Computed values

WSi₂/CdTe(001) stack by r2SCAN => interface energy 2.05 J/m²
Cr on BP(001) by r2SCAN => interface energy 1.51 J/m²